Simulation summary

crystal  space group  case  theory  remark  result
SmBiO<sub>2</sub>Br<sub>2</sub>  No. 99  -  PBEsol  -  lattice constant a 3.907 Å; lattice constant c 7.958 Å; density 7.532 g/cm³; mean distance to the nearest neighbour 2.590 Å; mean distance from Sm to its 4 nearest neighbours 2.313 Å
HfSnS<sub>2</sub>Te<sub>2</sub>  No. 156  -  r2SCAN+D3(BJ)  -  lattice constant a 3.834 Å; lattice constant c 12.91 Å
Sr<sub>2</sub>Pt<sub>4</sub>NiGe<sub>3</sub>  No. 115  point defect Ga<sub>Pt</sub> (site 2 of 3), 25% Ga  r²SCAN  -  lattice constant a 4.311 Å; lattice constant c 10.41 Å; mean distance from the doped site to its 4 nearest neighbours 2.598 Å; change in volume per atom 1.076 %
Sr2V2O7  -  (110) film, about 12 Å thick (on the ordered crystal's own axes)  PBEsol  -  lattice constant a 4.985 Å; lattice constant b 6.138 Å; mean distance to the nearest neighbour 1.829 Å; height between the outermost atoms 10.15 Å
Hf3Rh2Co  P4/mmm  Ir substituting for Rh, 25% Ir  PBEsol  doubtful: the cells may be in different spin or electronic states, so their differences needn't come from the stated change  lattice constant a 3.195 Å; lattice constant c 9.617 Å; mean distance from the doped site to its 14 nearest neighbours 2.971 Å; change in volume per atom 0.673 %
SrZn<sub>2</sub>Al<sub>5</sub>  No. 71  point defect Ga<sub>Al</sub> (7-fold site), 1 in 20  r²SCAN  -  lattice constant a 4.206 Å; lattice constant b 7.265 Å; lattice constant c 10.02 Å; mean distance from the doped site to its 7 nearest neighbours 2.743 Å; change in volume per atom -0.007 %
BaAg<sub>4</sub>As<sub>2</sub>  No. 136  -  r²SCAN  -  lattice constant a 8.307 Å; lattice constant c 4.370 Å
CaYAu2Ga4  Amm2  -  r²SCAN  -  lattice constant a 6.649 Å; lattice constant b 4.496 Å; lattice constant c 10.28 Å
La5Si3O  P63/mcm  S substituting for O, 1 in 4  r²SCAN  -  lattice constant a 8.972 Å; lattice constant c 6.853 Å; mean distance from the doped site to its 6 nearest neighbours 2.875 Å; change in volume per atom 2.494 %
LiScAs<sub>2</sub>O<sub>7</sub>  No. 5  point defect N<sub>O</sub> (site 1 of 4), 1 in 21  r²SCAN  -  lattice constant a 6.811 Å; lattice constant b 8.569 Å; lattice constant c 4.875 Å; mean distance from the doped site to its 2 nearest neighbours 1.811 Å; change in volume per atom 0.588 %
SiSe2  C2/m  -  HSE06+D3  -  lattice constant a 5.903 Å; lattice constant b 10.45 Å; lattice constant c 5.856 Å
Pd2SnSe3  P-3  -  r²SCAN  -  lattice constant a 7.587 Å; lattice constant c 5.112 Å
nickel aluminum oxide (NiAl<sub>2</sub>O<sub>4</sub>)  No. 141  point defect H<sub>O</sub>, 1 in 16  PBEsol  -  lattice constant a 5.700 Å; lattice constant c 8.089 Å; mean distance from the doped site to its 4 nearest neighbours 1.994 Å; change in volume per atom 0.001 %
Nb<sub>2</sub>W<sub>5</sub>Mo<sub>5</sub>  No. 12  -  r²SCAN  -  lattice constant a 9.565 Å; lattice constant b 4.496 Å; lattice constant c 9.521 Å; β of the conventional cell 109.5 °
Hf3N  R-3c  Zr substituting for Hf, 1 in 24  r²SCAN  -  lattice constant a 5.565 Å; lattice constant c 15.54 Å; mean distance from the doped site to its 2 nearest neighbours 2.263 Å; change in volume per atom 0.217 %
Mn<sub>2</sub>CoAl  No. 216  vanadium on the Mn site (next to 4 Co and 4 Mn), 1 in 16  r²SCAN  doubtful  lattice constant a 5.930 Å; mean distance from the doped site to its 8 nearest neighbours 2.507 Å; change in volume per atom 1.202 %
gamma titanium monoaluminide  -  point defect Lu<sub>Ti</sub>, 1 in 16  r²SCAN  -  lattice constant a 2.835 Å; lattice constant c 4.072 Å; mean distance from the doped site to its 12 nearest neighbours 2.918 Å; change in volume per atom 1.901 %
UCd2O5  C2/c  N substituting for O (site 2 of 3), 1 in 20  PBEsol  -  lattice constant a 11.53 Å; lattice constant b 5.478 Å; lattice constant c 7.903 Å; mean distance from the doped site to its 3 nearest neighbours 2.213 Å; change in volume per atom 0.069 %
ScGa2AlN4  Amm2  P substituting for N (next to 1 Al, 2 Ga and 1 Sc), 1 in 16  r²SCAN  -  lattice constant a 3.271 Å; lattice constant b 6.576 Å; lattice constant c 9.197 Å; mean distance from the doped site to its 4 nearest neighbours 2.281 Å; change in volume per atom 3.935 %
AlBAs2  P-4m2  C substituting for B, 1 in 8  r²SCAN  -  lattice constant a 3.674 Å; lattice constant c 10.67 Å; mean distance from the doped site to its 4 nearest neighbours 2.139 Å; change in volume per atom -0.216 %
Mg<sub>14</sub>SiSb  No. 187  -  r²SCAN  -  lattice constant a 6.246 Å; lattice constant c 10.27 Å
diindium tritelluride (In<sub>2</sub>Te<sub>3</sub>)  No. 1  point defect Al<sub>In</sub> (4-fold site), 1 in 14  r2SCAN+D3(BJ)  doubtful: the cells may differ in a second way, such as a distortion that only some of them made, so their differences needn't come from the stated change  lattice constant a 4.293 Å; lattice constant b 4.292 Å; lattice constant c 10.49 Å
AgCu<sub>2</sub>PS<sub>4</sub>  No. 31  point defect Zr<sub>Ag</sub>, 1 in 4  HSE06  -  lattice constant a 7.605 Å; lattice constant b 6.259 Å; lattice constant c 6.438 Å; mean distance from the doped site to its 4 nearest neighbours 2.506 Å; change in volume per atom 1.327 %
TaNb<sub>4</sub>N<sub>5</sub>  No. 8  -  r²SCAN  -  lattice constant a 7.698 Å; lattice constant b 2.951 Å; lattice constant c 10.04 Å; β of the conventional cell 107.8 °